First-principles data

In₃B₂As₂Sb₃ (Cm) by PET-OMAD-S (machine-learned potential) => isotropic shear modulus μ (Hill approximation) 28.02 GPa, Hill-averaged Young's modulus 72.97 GPa, Voigt-Reuss-Hill Poisson ratio ν_VRH 0.302, Vickers hardness (empirical model) 4.231 GPa, longitudinal wave velocity of the polycrystalline aggregate 4.058 km s⁻¹, polycrystalline transverse sound velocity 2.162 km s⁻¹